Crystal, Theory, Work of separation (WoS) [J/m^2], Shortest distance across the interface [angstrom], Dipole potential step across the interface [eV]
strontium fluoride (111) on top of yttrium orthovanadate (100), r2SCAN+rVV10, 0.919, 2.19, -0.436
P63mc AlN(11-20) on I41/a CaMoO4(001), r2SCAN+rVV10, 2.20, 1.82, 0.141
lithium fluoride (100) on top of silver aluminum selenide (101), r2SCAN+rVV10, 0.404, 1.78, -2.35
rhombohedral alumina(11-23) on top of RbDyO2(10-14), r2SCAN+rVV10, 1.93, 1.75, 2.11